Calculated properties

amorphous In-Zn oxide (In:Zn = 1:3), H atom (of a hydroxyl; nearest O at 0.996 and 1.75 Å; its O has Zn at 1.98 Å (which has 4 O), In at 2.17 Å (5 O), Zn at 2.33 Å (5 O)) at interstitial H (charge +1; as a hydroxyl; nearest metals Zn at 2.5 Å, In at 2.6 Å, Zn at 2.6 Å, Zn at 2.6 Å and Zn at 2.6 Å) by LAK on r2SCAN geometries (remark: such values missed their lab check, which had only other elements; a learned potential made the glass) => quadrupolar coupling C_Q(²H) 0.203 MHz, quadrupole asymmetry parameter η 0.04